Compound & Case & Method & Substitution energy [eV] \\
\hline
4Hc-tantalum(IV) selenide & Cd at the Ta position (site 1 of 2), 1 in 12 & rVV10 & 2.70 \\